{"formula": "Al₄TeSe₂S", "case": "sheet, uniaxially strained in-plane by +4%, normal to a shortest lattice vector", "xc": "PET-OMAD-S+D3(BJ) (machine-learned potential)", "frequency of the lowest Γ-point optical mode (negative values denote imaginary frequencies) [cm^-1]": 52.11}
{"formula": "Si₃Sn", "sg": "No. 115", "case": "(001) in-plane biaxial strain of +1.6%", "xc": "GFN1-xTB (tight binding)", "frequency of the lowest Γ-point optical mode (negative values denote imaginary frequencies) [cm^-1]": 75.81}
{"formula": "CuPt-ordered Ga₂PAs", "sg": "No. 160", "xc": "PBE", "frequency of the lowest Γ-point optical mode (negative values denote imaginary frequencies) [cm^-1]": 69.26}
{"formula": "Al6ScInN8", "sg": "R-3m", "xc": "SevenNet-0+D3(BJ) (machine-learned potential)", "frequency of the lowest Γ-point optical mode (negative values denote imaginary frequencies) [cm^-1]": 78.80}
{"formula": "AlGaB2As4", "sg": "P-42m", "case": "on the lattice of AlGaB2P4", "xc": "PBEsol", "frequency of the lowest Γ-point optical mode (negative values denote imaginary frequencies) [cm^-1]": 73.63}
{"formula": "Cd₂Cl₃Br", "sg": "No. 187", "xc": "PET-OMAD-S+D3(BJ) (machine-learned potential)", "frequency of the lowest Γ-point optical mode (negative values denote imaginary frequencies) [cm^-1]": -27.46}
{"formula": "LiAg₂Sb", "sg": "No. 225", "xc": "r²SCAN", "frequency of the lowest Γ-point optical mode (negative values denote imaginary frequencies) [cm^-1]": 77.94}
{"formula": "In2GaAs3", "sg": "P3m1", "xc": "PET-OMat-S (machine-learned potential)", "frequency of the lowest Γ-point optical mode (negative values denote imaginary frequencies) [cm^-1]": 39.09}